DFT results

| crystal | symmetry | case | functional | remark | result |
|---|---|---|---|---|---|
| Cs<sub>3</sub>NaMo<sub>2</sub>O<sub>8</sub> | P-3m1 | neutral vacancy on the cesium sublattice (VCs) (6-fold site), 28-atom supercell | DFT-r2SCAN | - | total spin magnetic moment of the cell 1 μ_B; largest single-site spin moment (m<sub>max</sub>) 0.226 μ_B |
| KBiS<sub>2</sub> | P-3m1 | neutral bismuth-on-sulfur antisite defect (BiS), 36-atom supercell | DFT-PBEsol | doubtful | total spin magnetic moment of the cell 1 μ_B |
| Sr<sub>2</sub>SnO<sub>4</sub> | Cmce | substitutional tungsten on the tin site (WSn), 1 of 4 replaced | DFT-r2SCAN | - | total spin magnetic moment of the cell 2 μ_B |
| Bi2Ti4O11 | C2/m | Ge substituting for Bi, 1 in 6 | DFT-r2SCAN | - | total spin magnetic moment of the cell 1 μ_B; largest single-site spin moment (m<sub>max</sub>) 0.163 μ_B |
| ZrVI<sub>6</sub> | P-31m | neutral interstitial argon (Ar<sub>i</sub>), 24-atom supercell | DFT-r2SCAN | not the ground state | total spin magnetic moment of the cell 9 μ_B; largest single-site spin moment (m<sub>max</sub>) 2.610 μ_B |
| EuBrI | Pnma | neutral iodine self-interstitial (I<sub>i</sub>), 24-atom supercell | DFT-PBEsol | - | total spin magnetic moment of the cell 55 μ_B; largest single-site spin moment (m<sub>max</sub>) 6.845 μ_B |
| Bi<sub>4</sub>Ta<sub>2</sub>O<sub>11</sub> | P-1 | substitutional zinc on the bismuth site (ZnBi) (site 3 of 4), 1 of 8 replaced | DFT-r2SCAN | - | total spin magnetic moment of the cell 1 μ_B; largest single-site spin moment (m<sub>max</sub>) 0.154 μ_B |
| V<sub>2</sub>O<sub>5</sub> | Fdd2 | neutral interstitial hydrogen (H<sub>i</sub>), 28-atom supercell | DFT-PBEsol | - | total spin magnetic moment of the cell 1 μ_B; largest single-site spin moment (m<sub>max</sub>) 0.434 μ_B |
| RuAl<sub>2</sub> | I4/mmm | substitutional lead on the ruthenium site (PbRu), 11.1% Pb substitution | SCAN | doubtful | total spin magnetic moment of the cell 0.149 μ_B; largest single-site spin moment (m<sub>max</sub>) 0.025 μ_B |
| W2MoSe2Te4 | P-6m2 | Fe substituting for Mo, 1 in 4 | r²SCAN+rVV10 | doubtful: the moment doesn't fit the electron count, so bands are partly filled on this k-mesh | total spin magnetic moment of the cell 2.268 μ_B; largest single-site spin moment (m<sub>max</sub>) 3.047 μ_B |
| Mg<sub>2</sub>SiO<sub>4</sub> | P-3m1 | substitutional beryllium on the silicon site (BeSi), 1 of 6 replaced | r²SCAN+D3(BJ) | - | total spin magnetic moment of the cell 2 μ_B; largest single-site spin moment (m<sub>max</sub>) 0.465 μ_B |
| CrPO<sub>5</sub> | - | substitutional silicon on the phosphorus site (SiP) in a sheet, 1 of 4 replaced | PBEsol+SOC | - | total spin magnetic moment of the cell 3 μ_B; largest single-site spin moment (m<sub>max</sub>) 0.755 μ_B; magnitude of the largest atomic orbital magnetic moment 0.019 μ_B |
| Y<sub>3</sub>RuO<sub>7</sub> | C222<sub>1</sub> | substitutional zirconium on the yttrium site (ZrY) (6-fold site), 1 of 12 replaced | DFT-r2SCAN | not the ground state | total spin magnetic moment of the cell 11 μ_B; largest single-site spin moment (m<sub>max</sub>) 1.703 μ_B |
| chalcopyrite CuAlTe<sub>2</sub> | - | substitutional tantalum on the aluminum site (TaAl), 1 of 8 replaced | DFT (LDA) | - | total spin magnetic moment of the cell 2.002 μ_B; largest single-site spin moment (m<sub>max</sub>) 1.110 μ_B |
| AgAlTe2 | I-42d | W substituting for Ag, 1 in 8 | DFT-r2SCAN | doubtful: a missing or small moment may come from starting with too little spin, or none | total spin magnetic moment of the cell 1 μ_B; largest single-site spin moment (m<sub>max</sub>) 0.505 μ_B |
| In<sub>3</sub>Al<sub>5</sub>P<sub>8</sub> | R3m | neutral vacancy on the phosphorus sublattice (VP) (site 6 of 8), 48-atom supercell | DFT-r2SCAN | - | total spin magnetic moment of the cell 1 μ_B; largest single-site spin moment (m<sub>max</sub>) 0.127 μ_B |